According to r²SCAN ΔSCF, the (P_Si–H_i) defect complex in sinoite (disilicon dinitride oxide) (charge 0, atom: O with 1 P at 1.61 Å and 1 Si at 1.65 Å, 1.6 Å from the defect) (remark: such values missed their lab check) has a core-level O 1s binding-energy shift (relative to the perfect crystal) of 0.15 eV, an initial-state part of the O 1s shift (relative to the perfect crystal) of 0.36 eV and a final-state (screening) part of the O 1s shift (relative to the perfect crystal) of -0.21 eV.
At the harmonic transition-state theory on rev-vdW-DF2 level, Ta(CH3)2NCl2* decomposition to Ta(CH3)NCl2* and CH3* over the N-terminated (10-11) facet of epsilon-TaN (remark: this method missed its lab check on barriers) shows a log10 of the forward rate constant in s⁻¹ (200 °C) of 9.6, a log10 of the forward rate constant in s⁻¹ (300 °C) of 10.2, a log10 of the forward rate constant in s⁻¹ (400 °C) of 10.7 and a log10 of the backward rate constant in s⁻¹ (300 °C, per site at unit coverages) of 0.0.
According to LAK on r²SCAN geometries, an O atom (bonded to 2 In and 2 Zn; 2.60 Å from the defect) at interstitial H (charge -1; as a hydroxyl; nearest metals Ga at 2.3 Å, In at 2.8 Å, In at 2.9 Å, In at 3.2 Å and In at 3.3 Å) in amorphous form of InGaZnO4 (remark: such values missed their lab check; a learned potential made the glass; it may ionize in a larger cell; metals trap two of the electrons, and in HSE06 such forms are almost never as stable as charge +1) has a quadrupole coupling C_Q of ¹⁷O of -1.23 MHz.
At the r²SCAN+rVV10 level, the reaction Hf(OiPr)4 → C12H27HfO4* + H* (by C-H scission; Hf(OiPr)4 = tetraisopropoxohafnium) at a full inhibitor layer of acetylacetone (enol) (bound by Hacac → C5H7O2* + ½ H2; 2.7 per nm²) on clean Cu(111) surface (in-plane cell area 1.48 nm²) (remark: not checked against measurements; a product has no bond to the surface, and might desorb; the inhibitors move aside, over an unknown barrier) shows a reaction energy (from the separated reactants to the adsorbed products) of -1.42 eV.
At the rev-vdW-DF2 level, AlCl3F(ads) → AlCl2F(ads) + Cl(ads) on Al-terminated RuAl(100) (remark: this method puts whole depositions too far uphill) shows a reaction energy (each species adsorbed separately) of 0.06 eV.
According to transition-state theory on HSE06-D3(BJ)//r²SCAN+rVV10, the reaction BH2* → BH* + H* (decomposition of an adsorbed fragment; the group's H moves to a surface C atom that is two bonds from its site) at two neighbouring top atoms (C-BH2 and bare C) on otherwise H-covered 4H-SiC(000-1) (0.98 nm² cell) (remark: r2SCAN+rVV10 missed its lab check on barriers) has a log10 of the rate constant of crossing the barrier in s⁻¹ (1100 °C) of 9.2, a log10 of the rate constant of crossing the barrier in s⁻¹ (1350 °C) of 9.8 and a log10 of the rate constant of crossing the barrier in s⁻¹ (1600 °C) of 10.2.
According to DFT-HSE06, a Zr_i center in diamond cubic elemental silicon (charge +1, spin 3/2, about Td symmetry, nucleus: Si with 4 Si at 2.35 to 2.36 Å, 6.1 Å from the atom with the most spin, mean of 24 alike) (remark: the isotropic part lacks core polarization) has an isotropic ²⁹Si hyperfine coupling a of -2.52 MHz and an axial ²⁹Si hyperfine coupling b (A∥ = a + 2b) of -0.27 MHz.
At the rev-vdW-DF2 level, Al(CH3)ClI(ads) on Al3Ti(110) with Al termination (remark: some starts fell apart, so it may be short-lived) shows a zero-point energy change on adsorption of 0 eV, a net Bader charge on the adsorbate of -1.04 e, a work function change on adsorption (one adsorbate per 1.4 nm²) of 0.36 eV and a highest harmonic wavenumber of the adsorbate of 3007 cm-1.
At the rev-vdW-DF2//r²SCAN+rVV10 level, H2O on F-functionalized α-cristobalite SiO2(101) (4.9 F per nm²) (undissociated, 0.61 molecules/nm²) (remark: not checked against measurements) shows an adsorption energy (negative if bound) of -0.26 eV.
According to PBE0-D3(BJ) on r²SCAN+rVV10 geometries, the reaction Si-C + NH3 → Si-NH2 + H-C of one molecule with one Si-C bond in amorphous SiC:H dielectric whose H atomic fraction is 42% (represented by Si40C44H60) (lowest among the bonds of this kind examined) (remark: the same calculation in r2SCAN+rVV10 missed its lab check on reaction energies; the glass is a bond-switching model) has a reaction energy (from the free gas and the empty glass, negative if favourable) of -1.10 eV.
According to HSE06 ΔSCF on r²SCAN+rVV10 geometries, a C atom (in C10H14IrO4; bonded to O and 2 C; C-O 1.25 Å, C-C 1.42 to 1.51 Å; one of 2 alike) of the adsorbed product of the step O-H* + Ir(acac)3 → O-Ir(acac)2* + Hacac on hydroxyl-covered (0001) face of alpha-Al2O3 bearing 15.3 bridged OH groups per square nanometre (coverage 0.73 × 10¹⁴ cm⁻²) (remark: not checked against measurements; the product may have lower forms) has a core-level C 1s binding-energy shift (relative to C bonded to O and 2 C in gaseous Ir(acac)3) of -0.99 eV.
At the r²SCAN on r²SCAN+rVV10 geometries level, the reaction Zr-O + H2O → Zr-OH + H-O of one molecule with one Zr-O bond in amorphous ZrSiO4 network (breaking one 2.09 Å bond, chosen for its low saddle-point energy, between an attacked Zr with 5 O ligands and a leaving O linking 3 Zr at 98° and 149° to the bond) (remark: barely checked against measurements; a learned potential made the glass; other bonds change too; probably about 0.2 eV too low, to judge by coupled cluster on molecules; the search is unsure in glasses with a metal; the attacked bond doesn't fully break) shows a transition-state energy (relative to the free gas and the empty glass) of -0.75 eV and an activation barrier (from the molecule's lowest state beside the bond) of 0.40 eV.
At the r²SCAN+rVV10 level, tricarbonyl(trimethylenemethane)ruthenium adsorbed on a full inhibitor layer of hexafluoroacetylacetone (enol) (bound by Hhfac + NH2* → C5HO2F6* + NH3; 1.7 per nm²) on amorphous Si3N4 with 4.3 NH2 and 4.3 NH per nm² (1.16 nm² cell) (remark: not checked against measurements; one patch of a glass that a learned potential made; the slab has a lower form) shows a molecular adsorption energy (negative if bound) of -0.56 eV.
At the RPBE//rev-vdW-DF2 level, the reaction Al(acac)* → Al* + acac* on Al/Ir-terminated IrAl(110) (acac: acetylacetonate) shows an activation barrier from the adsorbed reactant of 3.12 eV.
According to LAK on r²SCAN geometries, an In atom (bonded to 5 O; 3.83 Å from the defect) at interstitial H (charge -1; as H on metal; nearest metals In at 1.8 Å, In at 1.9 Å, Ga at 2.7 Å, Ga at 3.2 Å and In at 3.4 Å) in amorphous In-Ga-Zn-O (In:Ga:Zn = 2:2:1) (remark: such values missed their lab check, which had only other elements; a learned potential made the glass; usually not the lowest form at this charge) has a quadrupole coupling C_Q of ¹¹⁵In of 146 MHz.
According to r²SCAN+rVV10, AlMe2Cl adsorbed on hydroxylated wurtzite ZnO(0001), with 5.6 bridging OH per nm² (undissociated, 0.92 molecules/nm²) (remark: not checked against measurements; the slab has an unscreened polarization field; at best metastable, as a reacted form is lower in r2SCAN+rVV10; a bond of the surface opens) has an adsorption energy (against half a free [AlMe2Cl]2 molecule) of -2.47 eV.
According to ωB97M-V/C-PCM//B3LYP-D4, the aqueous cleavage of the Si-Si bond of SiH-Si across the dimer of a nine-atom cage cut from Si(100) and capped with H (a cluster model of silicon) by F⁻ (3 additional explicit H₂O, etchant at 1 mol L⁻¹, associative reaction path) (remark: this method missed its lab check; the change with temperature is unreliable) has a log10 of the Eyring rate per bond in s⁻¹ (80 °C, 1 mol/L of etchant) of -0.5.
According to transition-state theory on PBE0-D3(BJ), the gas-phase reaction InH2(vinyl) → InH3 + C2H2 (remark: not checked against measurements) has a log10 of the high-pressure rate constant in s⁻¹ (200 °C) of -10.7, a log10 of the high-pressure rate constant in s⁻¹ (300 °C) of -6.5 and a log10 of the high-pressure rate constant in s⁻¹ (400 °C) of -3.5.
According to r²SCAN+rVV10//rev-vdW-DF2, the reaction Ru(dmpd)2* + H* → Ru(dmpd)* + Hdmpd* on Ru(0001) precovered with 10.1 H per nm² (1.59 nm² cell, Hdmpd: 2,4-dimethyl-1,3-pentadiene, dmpd: 2,4-dimethylpentadienyl) (remark: the same calculation in rev-vdW-DF2 missed its lab check on clean surfaces' barriers; the search may have missed a lower arrangement of the layer; the path may rise further; the barrier may be too low, as DFT didn't follow the whole path; a lower path may have been missed; only an estimate, as no saddle converged) has an activation barrier from the separately adsorbed reactants of 1.48 eV.
At the PBE0-D3(BJ)//ωB97X-D3(BJ) level, the appearance of F⁺ from gaseous ZrHF2 under electron impact (co-products: ZrHF + 2 e⁻) (remark: not checked against measurements) shows a thermochemical threshold energy at 0 K of 24.19 eV.
According to ωB97M-V//ωB97X-D3(BJ), gaseous CHF2OCH3 (name: difluoromethyl methyl ether) (remark: not checked against measurements; spin-contaminated; the ion is at best metastable) has an anion vertical detachment energy (the anion is in loosely held pieces) of 4.50 eV.
At the PBEsol on r²SCAN+rVV10 geometries level, an unsupported 6-cation-layer (100) slab cleaved from ferroelectric o-Hf0.5Zr0.5O2 (Pca21) (polar axis c, Hf and Zr in alternate planes, 1×2 cell, bare, doped with 2 La for Hf and 1 O vacancy per 51 Å² cell, dopants in the outermost cation layer at the face with the lower vacuum level before doping) (remark: the same calculation in r2SCAN+rVV10 missed its lab check; the doped film is only metastable; the doped film is only metastable with the dopants in the middle) shows a segregation energy from the film's middle (negative if favorable) of -1.252 eV per La.
According to optB88-vdW//rev-vdW-DF2, H2 on Rh(211) (remark: the same calculation in rev-vdW-DF2 missed its lab check on binding energies) has a harmonic free energy of adsorption at 10 Pa (200 °C) of 0.40 eV, a harmonic free energy of adsorption at 10 Pa (300 °C) of 0.58 eV and a harmonic free energy of adsorption at 10 Pa (400 °C) of 0.77 eV.
According to DFT-r2SCAN, interstitial H near the interface of Si4O5N2 on Si(001) (0.9 Å into the Si from interface 2, bonded to 1 N at charge +1, bonded to 1 Si at charge -1) (remark: one site in one model; one charge is only metastable; the same calculation in HSE06 missed its lab check) has a transition level above valence band of Si (+1/0) of 0.96 eV.
According to optB88-vdW//r²SCAN+rVV10, the reaction Ru(EtCp)2 → C14H17Ru* + H* (by C-H scission; Ru(EtCp)2 = bis(ethylcyclopentadienyl)ruthenium) at a full inhibitor layer of (dimethylamino)trimethylsilane (bound by SiMe3(NMe2) → SiC5H14N* + ½ H2; 2.0 per nm²), less one molecule per cell, on clean Mo(110) surface (in-plane cell area 1.54 nm²) (remark: not checked against measurements) has a reaction energy (from the separated reactants to the adsorbed products) of -2.60 eV.
According to HSE06 on r²SCAN geometries, an O atom (neighbours In at 2.10 Å (which has 4 O), In at 2.20 Å (6 O), In at 2.21 Å (5 O), In at 2.29 Å (6 O); 3.2 Å from the defect) at an O vacancy (charge +1; the missing O was bonded to 3 In; nearest metals In at 1.9 Å, In at 2.1 Å, In at 2.2 Å, Zn at 3.5 Å and Zn at 3.6 Å) in amorphous oxide of In and Zn in the atomic ratio 2:1 (remark: a learned potential made the glass; the structure isn't a minimum in HSE06; it may ionize in a larger cell; this form is never the stable one in HSE06) has a net s spin on the atom (in its PAW sphere) of 0.006 electrons and a net p spin on the atom (in its PAW sphere) of 0.048 electrons.
At the r²SCAN+rVV10 level, an unsupported 16-cation-layer (110) slab cleaved from ferroelectric o-HfO2 (Pca21) (polar along c, both faces bare) (remark: not checked against measurements) shows a mean bond length of O bound to 2 cations (at the surface) of 2.00 Å, a mean Bader charge of O bound to 2 cations (at the surface) of -1.26 e, a mean bond length of O bound to 3 cations (at the surface) of 2.10 Å and a mean Bader charge of O bound to 3 cations (at the surface) of -1.31 e.
At the DFT-r2SCAN level, near-interfacial H_i defect in an a-HfO2/a-SiO2 stack (on the a-HfO2 side, 5.5 Å from interface 2, bonds: 1 O at charge +2, 3 Hf at charge -1, Fermi level at the valence band maximum of a-HfO2, chemical potential from H2 molecules) (remark: one site in one model; not checked against measurements) shows a formation energy (charge +1) of -2.73 eV and a formation energy (charge -1) of 3.58 eV.
At the rev-vdW-DF2 level, Co adatom on a free-standing 1H-NbS2 monolayer with a V_S2 column vacancy (top and bottom S of the same column missing) (at its landing site) shows a Bader charge of Co of -0.46 e, a Hirshfeld moment of Co of 0.00 μB, a net spin moment of 0 μB and a shortest Co-Nb distance of 2.31 Å.
According to scalar-relativistic Hartree-Fock, an isolated pair of neutral Al and K atoms (lowest electronic state found, relative to the separate atoms) (remark: not checked against measurements) has an interaction energy (2.6 Å apart) of 0.630 eV and an interaction energy (2.8 Å apart) of 0.330 eV.
According to scalar-relativistic PBE0, the Cl–W pair (neutral atoms, isolated) (lowest-energy electronic solution found, vs. two non-interacting atoms) (remark: not checked against measurements; lacks spin-orbit coupling, which matters here) has an interaction energy (1 Å apart) of 131.7 eV, an interaction energy (1.1 Å apart) of 84.46 eV, an interaction energy (1.2 Å apart) of 53.59 eV, an interaction energy (1.3 Å apart) of 33.58 eV, an interaction energy (1.4 Å apart) of 20.47 eV and an interaction energy (1.5 Å apart) of 11.61 eV.
At the PBE0-D3(BJ)/SMD//B3LYP-D4 level, ethylenediamine-promoted aqueous Si-Si hydrolysis in Si(SiH3)(OH)2-SiH3 (Si cluster model) (3 added explicit waters, c(etchant) = 1 mol/L, associative path instead of the lowest path located) (remark: this method missed its lab check) shows a Gibbs energy barrier at 25 °C (largest rise from the reactants or any minimum reached first) of 59.8 kJ/mol.